## (1 0 0) tetragonal YGeS surface (#139), film thickness 5.6 Å
HISS results
work function φ: 4.19 eV

## (1 1 0) tetragonal Pt2IrNb3 surface (#123), film thickness 6.0 Å
HISS results
work function φ: 4.51 eV

## V4Cr (R-3m), (10-11) surface, 13.8 Å film
DFT-PBEsol results
work function φ: 3.79 eV

## In2Pd3Sb, thin (110)-oriented layer, around 12 Å in thickness, indices relative to the ordered structure's axes, outermost In exchanged for Cd
DFT-r2SCAN results
work function φ: 4.51 eV

## (0 0 1) tetragonal Al2Cu3Au surface (#141), film thickness 11.5 Å
DFT-r2SCAN results
work function φ: 4.58 eV

## orthorhombic SnZrSe4 (#31), ultrathin sheet, 3 monolayers
vdW-DF-cx results
work function φ: 5.99 eV

## (10-10) trigonal AlCo2Si2 surface (#164), film thickness 6.7 Å
DFT (LDA) results
work function φ: 4.86 eV

## (0 1 0) monoclinic La6PSb5 surface (#12), film thickness 6.8 Å
DFT (LDA) results
work function φ: 3.89 eV

## Zn2Pd2Zr, thin (100)-oriented layer, roughly 11 angstroms thick, using the ordered phase's crystallographic axes
DFT-r2SCAN results
work function φ: 4.50 eV

## (0 0 1) monoclinic CrCoP2 surface (#11), film thickness 11.6 Å
DFT-HSE06 results
remark: doubtful: the cells may be in different spin or electronic states, so their differences needn't come from the stated change
work function φ: 5.49 eV

## BiAgMg, thin (110)-oriented layer, roughly 12 Å in thickness, outermost Ag sites occupied by Cu
BEEF-vdW results
remark: doubtful
work function φ: 4.23 eV

## TaCo2Al (Fm-3m), (110) surface, 4.2 Å film
DFT-r2SCAN results
work function φ: 4.66 eV

## W3Al8 (C2/m), (100) surface, 8.9 Å film
DFT (LDA) results
work function φ: 4.33 eV

## (0 0 1) tetragonal Cu4Au4Ge surface (#139), film thickness 5.7 Å
r²SCAN+SOC results
work function φ: 4.67 eV

## (1 1 0) cubic PdRuP surface (#216), film thickness 5.9 Å
optB88-vdW results
work function φ: 5.03 eV

## ZnAg8Au2, thin (001)-oriented layer, around 12 Å in thickness, indices relative to the ordered structure's axes, outermost Ag exchanged for Cd
DFT-PBEsol results
work function φ: 4.18 eV